Simulation summary

Al2O6PbZr (R32, no. 155)
functional: MACE-MPA-0 (machine-learned potential)
lowest zone-center optical phonon frequency (negative if imaginary): -245.6 cm^-1

CuH12N2O6Sn (P-1, no. 2), +3% equibiaxial strain in (100)
functional: MS2
me*: 3.93 m₀

AlN (P6_3/mmc, no. 194)
functional: PBEsol+D3
lowest zone-center optical phonon frequency (negative if imaginary): 207.0 cm^-1

GeHf2NbO8 (Pmm2, no. 25)
functional: PET-OMat-S (machine-learned potential)
remark: without LO-TO splitting
highest-frequency Γ mode without LO–TO splitting: 688 cm^-1